crystal	symmetry	case	method	remark	result
LuScSe2	#164	-	LDA	-	D(E) averaged from about 0.4 eV below to about 0.4 eV above EF 0.416 states/eV per atom
Hf3TiPd12	P-3m1	-	HSE06	-	D(E) averaged from about 0.4 eV below to about 0.4 eV above EF 0.167 states/eV per atom
Hf4TiSe5Te5	#156	uniaxial strain ε = +0.75% along [1-100]	r2SCAN+rVV10	-	D(E) averaged from about 0.4 eV below to about 0.4 eV above EF 0.264 states/eV per atom; strain energy per atom 0.295 meV/atom; tension-positive uniaxial stress 0.594 GPa
NiPtAg4Cu10	#6	under uniaxial strain of +3% in the [001] direction, other dimensions fixed	r2SCAN+SOC	-	D(E) averaged from about 0.4 eV below to about 0.4 eV above EF 0.385 states/eV per atom
Pt7Ir	Fm-3m	-	LDA	-	D(E) averaged from about 0.4 eV below to about 0.4 eV above EF 1.436 states/eV per atom
W2VO6	#136	-	LDA	-	D(E) averaged from about 0.4 eV below to about 0.4 eV above EF 0.485 states/eV per atom; spin polarisation of the electronic states near the Fermi level 32.18 %; maximum spin magnetic moment on a single atom 1.427 Bohr magnetons
Pd6Au5Ag	#10	-	r2SCAN	doubtful: the average over energy may be far from the value at the Fermi level itself, and can even change the other way	D(E) averaged from about 0.4 eV below to about 0.4 eV above EF 0.742 states/eV per atom
Pb2S3	P21/c	at 0.5 GPa	PBEsol	-	D(E) averaged from about 0.4 eV below to about 0.4 eV above EF 0.293 states/eV per atom